* TlAgCeCl6 (P-31c): r²SCAN+rVV10 mean Bader charge on thallium atoms 0.81 e, mean Bader charge on silver atoms 0.66 e, mean Bader charge on cerium atoms 2.21 e, mean Bader charge on chlorine atoms -0.61 e
* CuIBr (P21/c, No. 14): r²SCAN+U+rVV10 DOS at EF 0.64 per eV per atom
* Pd6ZnAl (Cmmm): DFT (r2SCAN) elastic shear modulus 47.3 GPa, Young's modulus of elasticity 130 GPa, Poisson ratio 0.37, density 10.4 g/cm^3, hydrostatic bulk modulus 169 GPa, universal anisotropic index 1.2
* Cu2MnSnTe4 (I-42m): r²SCAN+rVV10 in-plane electron effective mass m*ab 0.22 m0, electron m* (∥ c) 0.24 m0
* C18H18CoN4O6 (P-1, No. 2): hybrid DFT (HSE06) calculated band gap 3.17 eV
* Au4InSb (Cm, No. 8): DFT (r2SCAN) ΔEf -0.06 eV atom⁻¹
* Y4Mg3Mn2 (P2/m, No. 10): DFT (r2SCAN) magnetic moment per atom 0.00 μ_B/atom
* C8H20Cu3N2O14P4 (P-1, No. 2): r²SCAN+rVV10 calculated Eg (direct) 1.81 eV
* Ca2AuSn (P4/mmm, No. 123): DFT (r2SCAN) bulk resistivity times mean free path along the axis where the product is largest 27.7 ×10⁻¹⁶ Ω m²
* CsK2LaCl6 (R3, No. 146): r²SCAN+rVV10 EFG Vzz (Cs) 5.07 ×10²¹ V/m², asymmetry parameter η of the Cs EFG tensor 0.00, Cs NQCC (absolute value) 0.420 MHz, highest Cs NQR frequency 0.090 MHz, EFG Vzz (La) 0.21 ×10²¹ V/m², asymmetry parameter η of the La EFG tensor 0.00
* CsTbSiS4 (P212121, No. 19): r²SCAN+rVV10 (remark: 4f levels left out) ∂Eg/∂p -34.6 meV/GPa, calculated volumetric deformation potential of the energy gap 0.97 eV, calculated aV (lowest direct gap) 1.10 eV, hydrostatic bulk modulus 27.9 GPa
* YScAg2 (Fm-3m, No. 225): DFT (r2SCAN) interband ε2 at 0.5 eV 76, interband ε2 at 0.75 eV 40, interband ε2 at 1 eV 13, interband ε2 at 1.25 eV 8.9, interband ε2 at 1.5 eV 8.9, interband ε2 at 2 eV 6.8
* Ni5InSe (P4/mmm, No. 123): DFT (r2SCAN) magnetic moment per atom 0.00 μ_B/atom
* La2Pd2O5 (P42/m): r²SCAN + SOC energy separation of the spin-split valence bands 0.00 meV, k-linear spin-splitting coefficient of the valence band 0.00 eV Å, SOC-induced conduction-band spin splitting 0.00 meV, conduction-band spin-splitting coefficient α 0.00 eV Å
* Ba4SrB3N6 (Im-3m, No. 229): DFT (r2SCAN) calculated band gap 0.00 eV
* RbTl(BH4)2 (R-3m): r²SCAN + SOC r2SCAN band gap with spin-orbit coupling 4.57 eV
* AgMg2InS4 (Cm, No. 8): DFT (r2SCAN) bulk modulus B 55 GPa
* Ti6Ge2Sb (P-62m, No. 189): DFT (r2SCAN) unscreened free-carrier plasma energy ħω_p 2.11 eV, lowest principal unscreened plasma frequency 1.54 eV, first (lowest) plasmon energy 17.79 eV, plasmonic quality factor −ε1/ε2 at 633 nm 0.30, total solar absorptance of an opaque surface 44 %, VLT (10 nm film) 34 %
* Ca2AsBr (C2/c): r²SCAN+rVV10 n-type DOS effective mass 1.0 m0, 300 K effective density of conduction-band states NC 2.6e+19 cm^-3, energy distance from the lowest conduction band to the next 0.00 eV, effective hole mass 0.90 m0, DOS effective mass m*_DOS (holes) 0.98 m0, effective DOS Nv (T = 300 K) 2.4e+19 cm^-3
* LaCuTe2 (P21/c, No. 14): r²SCAN+rVV10 formation energy relative to the convex hull 102 meV atom⁻¹, E_coh per atom 4.47 eV atom⁻¹, density 6.60 g/cm^3, formation energy E_f calculated with spin–orbit coupling (SOC) -1.122 eV atom⁻¹
* Li2Mn2CrO6 (P21, No. 4): r²SCAN+U Mn 3d orbital occupancy per atom 4.9, centroid of the occupied Mn 3d PDOS (E_VBM = 0) -4.34 eV, Cr 3d orbital occupancy per atom 4.1, centroid of the occupied Cr 3d PDOS (E_VBM = 0) -2.50 eV, O 2p orbital occupancy per atom 5.1, centroid of the occupied O 2p PDOS (E_VBM = 0) -3.81 eV
* Ti4Ni15Ga (P4/mmm): DFT (r2SCAN) mean atomic volume 11.3 Å^3/atom
* NaTlCuCl6 (C2, No. 5): r²SCAN+rVV10 shifted to the HSE06 gap refractive index at 589 nm in a direction 41° from the a axis 1.79, refractive index at 45° from [001] at a wavelength of 589 nm 1.94, b-axis refractive index at 589 nm 1.96
* LuB6O9(OH)3 (R3c, No. 161): r²SCAN shifted to the HSE06 gap threshold energy for direct absorption of 1 per micrometer 8.45 eV, calculated absorption onset relative to the band gap 0.53 eV, threshold energy for direct absorption of 10 per micrometer 8.95 eV, α_dir(589 nm) 0.00 per μm, η_max of an ideal 0.5 μm thick solar cell (direct transitions only) 0.0 %
* Cu2Ag3 (P4/nmm): DFT (r2SCAN) mean atomic volume 15.0 Å^3/atom
* CeBi2MnO6 (R3, No. 146): r²SCAN+U Mn spin moment magnitude (with SOC) 4.21 Bohr magnetons, total spin mag. moment incl. SO coupling 4.99 μB per formula unit
* NiCu3Au4 (Pmmm, No. 47): DFT (r2SCAN) plasma energy ħω_p 6.59 eV, √⟨v_F²⟩ 7.86 ×10⁵ m/s, resistivity–mean free path product (ρλ) 9.42 ×10⁻¹⁶ Ω m², lowest plasma frequency ωp 6.49 eV, largest principal value of ωp 6.72 eV, figure of merit ρλ along the optimal transport axis 9.09 ×10⁻¹⁶ Ω m²
* ZrIrPd2 (P4/mmm, No. 123): DFT (r2SCAN) ΔEf -0.75 eV atom⁻¹
* InHf4N3 (P63/mmc): DFT (r2SCAN) DOS at EF 0.22 per eV per atom
* ordered Cs0.5Rb0.5TlI4 (I-4, No. 82): r²SCAN+rVV10 EFG Vzz (Cs) 0.57 ×10²¹ V/m², asymmetry parameter η of the Cs EFG tensor 0.00, Cs NQCC (absolute value) 0.047 MHz, highest Cs NQR frequency 0.010 MHz, EFG Vzz (Rb) 0.56 ×10²¹ V/m², asymmetry parameter η of the Rb EFG tensor 0.00
* CaRh4P2 (P42/mnm, No. 136): DFT (r2SCAN) intensity reflection coefficient at 450 nm 61 %, intensity reflection coefficient at 550 nm 63 %, intensity reflection coefficient at 633 nm 63 %, intensity reflection coefficient at 650 nm 63 %
* Rb2PbAs2O7 (C2/c, No. 15): DFT (r2SCAN) minimum As–O interatomic distance 1.66 Å, minimum Pb–O interatomic distance 2.52 Å, minimum Rb–O interatomic distance 2.87 Å